Calculated properties

tetragonal ordered Rb$_{0.75}$K$_{0.25}$O$_2$ [I-42m] by r2SCAN meta-GGA => number of 4p electrons per rubidium atom in filled states 6.0, Rb 4p-band center vs. VBM (occupied states) -10.57 eV, number of 3p electrons per potassium atom in filled states 6.0, K 3p-band center vs. VBM (occupied states) -13.74 eV, number of 2p electrons per oxygen atom in filled states 4.3, O 2p-band center vs. VBM (occupied states) -4.34 eV
orthorhombic AlBa$_4$O$_8$Sb [Cmmm] by r2SCAN meta-GGA => number of 5p electrons per barium atom in filled states 5.9, Ba 5p-band center vs. VBM (occupied states) -10.82 eV, number of 3p electrons per aluminum atom in filled states 0.7, Al 3p-band center vs. VBM (occupied states) -3.71 eV, number of 5s electrons per antimony atom in filled states 0.7, Sb 5s-band center vs. VBM (occupied states) -8.19 eV
tetragonal Pt$_2$SrTiZn [I-4m2] by r2SCAN meta-GGA => number of 3d electrons per titanium atom in filled states 2.9, mean energy of the filled titanium 3d states measured from the Fermi level -2.30 eV, number of 5d electrons per platinum atom in filled states 9.2, mean energy of the filled platinum 5d states measured from the Fermi level -3.79 eV, number of 3d electrons per zinc atom in filled states 10, mean energy of the filled zinc 3d states measured from the Fermi level -7.37 eV
tetragonal NpO$_6$Y$_2$ [P4$_2$/mnm] by r²SCAN+U => number of 2p electrons per oxygen atom in filled states 4.7, O 2p-band center vs. VBM (occupied states) -1.84 eV
YMgAgIn [F-43m] by r2SCAN meta-GGA => number of 5p electrons per indium atom in filled states 2.9, mean energy of the filled indium 5p states measured from the Fermi level -2.32 eV
monoclinic AgBiSnTe$_3$ [P2$_1$/m] by r²SCAN+rVV10 => number of 4d electrons per silver atom in filled states 9.9, Ag 4d-band center vs. VBM (occupied states) -4.27 eV, number of 6s electrons per bismuth atom in filled states 2.0, Bi 6s-band center vs. VBM (occupied states) -10.82 eV, number of 6p electrons per bismuth atom in filled states 2.6, number of 5s electrons per tin atom in filled states 1.9
tetragonal CrNbO$_6$V [P4$_2$nm] by r²SCAN+U => number of 2p electrons per oxygen atom in filled states 4.9, O 2p-band center vs. VBM (occupied states) -3.65 eV
hexagonal GaInZn$_2$Zr$_2$ [P-6m2] by r2SCAN meta-GGA => number of 4d electrons per zirconium atom in filled states 3.3, mean energy of the filled zirconium 4d states measured from the Fermi level -1.99 eV, number of 3d electrons per zinc atom in filled states 9.9, mean energy of the filled zinc 3d states measured from the Fermi level -7.69 eV, number of 5s electrons per indium atom in filled states 1.2, mean energy of the filled indium 5s states measured from the Fermi level -6.70 eV
orthorhombic Pt$_4$TiZn$_3$ [Pmma] by r2SCAN meta-GGA => number of 3d electrons per titanium atom in filled states 2.9, mean energy of the filled titanium 3d states measured from the Fermi level -2.89 eV, number of 5d electrons per platinum atom in filled states 9.2, mean energy of the filled platinum 5d states measured from the Fermi level -3.71 eV, number of 3d electrons per zinc atom in filled states 10, mean energy of the filled zinc 3d states measured from the Fermi level -7.53 eV
In7Bi [Fm-3m] by r2SCAN meta-GGA => number of 6p electrons per bismuth atom in filled states 3.0, mean energy of the filled bismuth 6p states measured from the Fermi level -2.89 eV
tetragonal B$_2$Co$_5$ZnZr$_2$ [P4/mbm] by r2SCAN meta-GGA => number of 2p electrons per boron atom in filled states 2.7, mean energy of the filled boron 2p states measured from the Fermi level -4.33 eV
hexagonal As$_2$RuSc$_6$ [P-62m] by r2SCAN meta-GGA => number of 3d electrons per scandium atom in filled states 1.8, mean energy of the filled scandium 3d states measured from the Fermi level -1.86 eV, number of 4d electrons per ruthenium atom in filled states 7.5, mean energy of the filled ruthenium 4d states measured from the Fermi level -2.55 eV, number of 4s electrons per arsenic atom in filled states 1.6, mean energy of the filled arsenic 4s states measured from the Fermi level -11.57 eV